First-principles data

When a Ga atom (bonded to 5 O; 2.62 Å from the defect) at interstitial H (charge +1; as a hydroxyl; nearest metals Zn at 2.2 Å, In at 2.5 Å, In at 2.6 Å, Ga at 2.6 Å and In at 2.7 Å) in amorphous InGaZnO4 is calculated with r2SCAN (remark: not checked against measurements; a learned potential made the glass; without the cell's charged background, about 0.2 eV higher per unit of positive charge; with the core hole its sign may differ), the Ga 1s binding energy shift in the initial-state approximation, relative to the Ga mean in the pristine film is 0.07 eV and the initial-state contribution to the Ga 1s binding energy shift, referenced to the same atom with no defect present is 0.50 eV.